Ga₂MoWO₈F₂ (P4̄m2, no. 115), [100] axis strained uniaxially by +1.6%
functional: DFT-r2SCAN
remark: without LO-TO splitting
highest optical phonon frequency at Γ: 1016 cm^-1

RbK₄AuP₂ (R3̄m, no. 166)
functional: DFT-r2SCAN
remark: without LO-TO splitting
highest optical phonon frequency at Γ: 307 cm^-1